Calculated properties

cubic strontium titanate, lithium interstitial / HSE / shortest Li–O bond length, q = +1: 1.88 angstrom
HfZrO4 in P21, interstitial Li, an ordered alloy / r²SCAN / shortest Li–O bond length, q = 0: 1.79 angstrom